First-principles data

Task: estimate the LDA result for perovskite SrHfO$_{3}$:Al,F (1 Al_Hf + 1 F_O per 8 f.u.) (minimum-energy configuration among those sampled, fully optimized, P1 symmetry, a ≤ b ≤ c in pseudocubic notation) (remark: the same calculation in PBEsol on the r2SCAN+rVV10 structure missed its lab check).
Answer: high-frequency dielectric constant along a 4.32, clamped-ion permittivity along the b axis 4.33 and optical dielectric constant along the c axis 4.28

Q: What does PBEsol give for rutile-structured TiO$_{2}$ with Ti-site Hf substitution (4 in 8 f.u.) (Cm (No. 8), one SQS, σ$_{ij}$ = 0, ideal rutile frame with a ≤ b) (remark: the same calculation in PBEsol on the r2SCAN+rVV10 structure missed its lab check)?
A: The high-frequency dielectric constant along a is 5.62, the clamped-ion permittivity along the b axis is 5.62 and the optical dielectric constant along the c axis is 6.56.

Task: estimate the PBEsol on r2SCAN+rVV10 geometries result for Ruddlesden-Popper-type Sr$_{3}$Ti$_{2}$O$_{7}$ ((001) film at -3% biaxial strain, space group Ccce, the ideal Ruddlesden-Popper cell's axes a ≤ b) (remark: this method missed its lab check).
Answer: high-frequency dielectric constant along a 5.63, clamped-ion permittivity along the b axis 5.63 and optical dielectric constant along the c axis 5.19

Task: estimate the PBEsol result for rutile-structured TiO$_{2}$ ((111) epi film at 25% of full lattice-matching strain to MoO$_{2}$, sp. gr. C2/c, ideal rutile coordinates with a ≤ b) (remark: the same calculation in PBEsol on the r2SCAN+rVV10 structure missed its lab check).
Answer: high-frequency dielectric constant along a 7.05, clamped-ion permittivity along the b axis 7.05 and optical dielectric constant along the c axis 8.68

Q: What does PBEsol give for a rutile cell of 8 TiO$_{2}$ formula units with 2 Ti replaced with Al and 1 O atom removed (most stable configuration found, (110)-oriented film, +2% in-plane biaxial strain, Cm symmetry, axes of the ideal rutile cell, a ≤ b) (remark: the same calculation in PBEsol on the r2SCAN+rVV10 structure missed its lab check)?
A: The high-frequency dielectric constant along a is 5.61, the clamped-ion permittivity along the b axis is 5.61 and the optical dielectric constant along the c axis is 6.33.

Q: What does PBEsol on r2SCAN+rVV10 geometries give for anatase TiO2 ((001) film at +2% biaxial strain, space group I41/amd, the ideal anatase cell's axes a ≤ b) (remark: this method missed its lab check)?
A: The high-frequency dielectric constant along a is 6.90, the clamped-ion permittivity along the b axis is 6.90 and the optical dielectric constant along the c axis is 6.43.

Q: What does PBEsol on r2SCAN+rVV10 geometries give for a (100) superlattice of anatase TiO2 and ZrO2 (2 and 1 cation planes in turn, stress-free, space group C2/m, the ideal anatase cell's axes) (remark: this method missed its lab check)?
A: The high-frequency dielectric constant along a is 6.17, the clamped-ion permittivity along the b axis is 5.97 and the optical dielectric constant along the c axis is 5.65.

Q: What does PBEsol give for Be-substituted rocksalt MgO (1 Be_Mg per 16-f.u. cell) ((111) film at +2% biaxial strain, space group Cm, pseudocubic axes a ≤ b ≤ c) (remark: the same calculation in PBEsol on the r2SCAN+rVV10 structure missed its lab check)?
A: The high-frequency dielectric constant along a is 3.23, the clamped-ion permittivity along the b axis is 3.24 and the optical dielectric constant along the c axis is 3.24.

Task: estimate the PBEsol on r2SCAN+rVV10 geometries result for anatase TiO2 with 1 Lu for Ti and 1 F for O in 8 formula units (lowest arrangement found, stress-free, space group Cmm2, the ideal anatase cell's axes a ≤ b) (remark: this method missed its lab check).
Answer: high-frequency dielectric constant along a 5.79, clamped-ion permittivity along the b axis 6.23 and optical dielectric constant along the c axis 5.65

Q: What does LDA give for a perovskite cell of 4 SrTiO$_{3}$ units with 1 of its strontium atoms replaced by barium ((111) film at 0% biaxial strain, space group Pm, pseudocubic axes a ≤ b ≤ c) (remark: the same calculation in PBEsol on the r2SCAN+rVV10 structure missed its lab check; for one orientation of the dopants; its symmetry isn't settled)?
A: The high-frequency dielectric constant along a is 6.36, the clamped-ion permittivity along the b axis is 6.31 and the optical dielectric constant along the c axis is 6.31.

Task: estimate the PBEsol result for rutile TiO2 with 2 Al for Ti and 2 Ta for Ti in 8 formula units (lowest arrangement found, stress-free, space group Imma, the ideal rutile cell's axes a ≤ b) (remark: the same calculation in PBEsol on the r2SCAN+rVV10 structure missed its lab check).
Answer: high-frequency dielectric constant along a 5.68, clamped-ion permittivity along the b axis 5.68 and optical dielectric constant along the c axis 6.71

Task: estimate the LDA result for anatase TiO2 with 1 Ga for Ti and 1 P for Ti in 8 formula units (lowest arrangement found, stress-free, space group P1, the ideal anatase cell's axes a ≤ b) (remark: the same calculation in PBEsol on the r2SCAN+rVV10 structure missed its lab check).
Answer: high-frequency dielectric constant along a 6.07, clamped-ion permittivity along the b axis 5.63 and optical dielectric constant along the c axis 4.87